Formula  Case  Functional  Remark  Result
a-In-Ga-O (cation ratio In:Ga = 1:1)  O atom (bonded to 3 Ga; 3.48 Å from the defect) at an O vacancy with one H 2.5 Å away (charge -1; as H on metal; the missing O was bonded to 3 In; the metals nearest to the vacant site are In at 1.6 Å, In at 1.9 Å, In at 2.2 Å, Ga at 3.2 Å and In at 3.5 Å)  r2SCAN  not checked against measurements; a learned potential made the glass; metals trap two of the electrons, and in HSE06 such forms are almost never as stable as charge +1; without the cell's charged background, about 0.2 eV higher per unit of positive charge; with the core hole its sign may differ  ΔE$_{B}$(O 1s, initial state) with respect to the pristine-film O average 0.68 eV; initial-state ΔBE(O 1s) vs. the same atom without the defect 0.12 eV
tetragonal P42/nmc ZrO$_{2}$ co-doped with Al on 6.25% of cation sites and H on 3.12% of anion sites  zero stress, one Zr$_{30}$Al$_{2}$O$_{62}$H$_{2}$ special quasirandom structure (SQS)  r2SCAN  not checked against measurements  mean high-frequency relative permittivity 4.97
GaP  $\mathrm{H_{P}}$ defect, uncharged defect, hydrogen relaxed away from the ideal site, effectively an interstitial with an adjacent vacancy  PBEsol (partly with r2SCAN force constants) + T-matrix  not checked against measurements  f$_{res}$,min from the phonon scattering phase shifts, sharp or broad resonance 2.0 THz
pristine β-Si$_{3}$N$_{4}$(10$\bar{1}$0)  surface N atom (bonded to 3 Si; 2.0 Å below the adsorbate-free surface's top heavy atom; one of 2 alike) beside intact adsorbed CO, adsorption density 0.76 nm⁻²  r2SCAN ΔSCF on r2SCAN+rVV10 geometries  its lab check passed, but had no case like this; a bond of the surface opens  N 1s binding energy (referenced to the vacuum level of the adsorbate-free surface, calibrated to one measured line) 403.33 eV; N 1s CLS relative to the substrate component -0.18 eV; N 1s core-level shift excluding final-state screening, relative to the same line of the substrate -0.03 eV; final-state (screening) contribution to the N 1s binding energy shift from the substrate line -0.15 eV
SiO$_{2}$/Si$_{0.75}$Ge$_{0.25}$(001) strained to Si  Si atom (bonded to 4 O at 1.60 to 1.65 Å; 4.8 Å from the defect's centre; 3.0 Å into the amorphous SiO2 from the interface) at interstitial H (charge +1; 4.8 Å into the amorphous SiO2 from the interface) in a stack  HSE06 ΔSCF  atoms' shifts narrowly missed their lab check; one small model of the interface; the alloy is an ordered stand-in; the frozen core made Si's shifts 12% too large in test molecules; includes this model's interface dipole  Si 2p binding energy shift referenced to the average in the interior of defect-free Si$_{0.75}$Ge$_{0.25}$ 4.56 eV
the reaction Mo(N(CH3)2)4* → Mo(CH3NCH2)(N(CH3)2)3* + H* on Si-terminated tetragonal MoSi2(112) precovered with 19.4 Mo per nm²  1.65 nm² cell  harmonic transition-state theory on rev-vdW-DF2  this method missed its lab check on clean surfaces' barriers; may be too fast, as any rise to the separated fragments isn't counted  log10(k$_{1}$/s⁻¹), forward step, T = 200 °C 11.2; log10(k$_{1}$/s⁻¹), forward step, T = 300 °C 11.5; log10(k$_{1}$/s⁻¹), forward step, T = 400 °C 11.8; log10 of the reaction probability per incident gas molecule at 300 °C 0.0
pristine β-Ga$_{2}$O$_{3}$(010)  surface Ga atom (bonded to 3 O, and to Cl of the adsorbate; 0.1 Å below the adsorbate-free surface's top heavy atom) beside reacted Cl2 (split into Cl (on O) and Cl (on Ga)), adsorption density 0.73 nm⁻²  r2SCAN on r2SCAN+rVV10 geometries  the surface is metastable, as it has a lower form; other products may be lower  atoms-in-molecules (AIM) charge on Ga in the ground state 1.82 e; Bader charge on Ga in the core-hole state, including the charge of the hole 2.18 e
a-Ga-Zn-O (cation ratio Ga:Zn = 1:2)  O atom (bonded to 3 Zn; to 4 Zn without the defect; 3.69 Å from the defect) at an O vacancy (charge 0; the missing O was bonded to 1 Ga and 2 Zn; nearest metals Zn at 1.6 Å, Zn at 1.6 Å, Ga at 1.6 Å, Zn at 3.3 Å and Zn at 3.4 Å)  LAK on r2SCAN geometries  such values missed their lab check; a learned potential made the glass  ¹⁷O quadrupolar coupling constant C_Q 2.89 MHz
a-In-Ga-O (cation ratio In:Ga = 3:1)  Ga atom (bonded to 4 O; to 5 O without the defect; 3.92 Å from the defect) at interstitial H (charge -1; as a hydroxyl; nearest metals Ga at 2.4 Å, In at 2.6 Å, In at 2.7 Å, In at 2.8 Å and In at 2.9 Å)  HSE06 on r2SCAN geometries  such values missed their lab check; a learned potential made the glass; metals trap two of the electrons, and in HSE06 such forms are almost never as stable as charge +1; includes a lasting rearrangement of the glass; the sign means little, as η is near 1  ⁷¹Ga QCC (C_Q) 20.1 MHz
cleavage of the Si–C bond in Si(OH)F$_{2}$-CH$_{3}$, a molecular model of low-k organosilicate glass, by the NH$_{2}$O⁻ ion in water  extra explicit waters: 3, etchant: 1 M, mechanism: associative  ωB97M-V/SMD//B3LYP-D4  this method missed its lab check  ΔG‡ at 25 °C (maximum rise in G from the reactants or any prior on- or off-path minimum) 124.0 kJ/mol; log10(k$_{Eyring}$/s⁻¹) per bond at 25 °C with 1 mol/L etchant -8.9; log_10 of the per-bond second-order Eyring rate constant (M⁻¹ s⁻¹) at 25 °C in the dilute limit -2.5
an O vacancy with added F near the interface of Si4O5N2 on Si(001)  1.5 Å into the amorphous Si4O5N2 from interface 1  r2SCAN  one site in one model; the passivant doesn't stay bonded at the defect; its rebonding leaves an atom further out short of a bond; not checked against measurements  energy released on binding a free F atom, with the defect in charge state 0 both before and after 4.06 eV
TiCl$_{4}$ on the Al-terminated (110) surface of Al$_{3}$Ti precovered with 17.1 H/nm²  cell cross-section 1.4 nm^2  rev-vdW-DF2  this method missed its lab check on clean surfaces; an adsorbed state may be short-lived; the search may have missed a lower arrangement of the layer  adsorption energy ΔE$_{ads}$ (exothermic negative) -1.24 eV